First-principles data

## entrance-channel complex of the protolysis NbBr5(g) + CH3CH(CH3)OH(g) → Nb(CH3CH(CH3)O)Br4(g) + HBr(g), singlet
ωB97X-D3(BJ) results
H–Br distance (bond formed in the reaction): 2.71 angstrom
H-Br MBO (bond formed on reaction): 0.00

## gas-phase adduct of NbBr5 with H2O2 preceding protonolysis to Nb(OOH)Br4 and HBr, singlet
ωB97X-D3(BJ) results
H–Br distance (bond formed in the reaction): 2.40 angstrom
H-Br MBO (bond formed on reaction): 0.07

## gas-phase adduct of MoO2Br2 with CH3SH preceding protonolysis to MoO2(CH3S)Br and HBr, singlet
ωB97X-D3(BJ) results
H–Br distance (bond formed in the reaction): 3.12 angstrom
H-Br MBO (bond formed on reaction): 0.00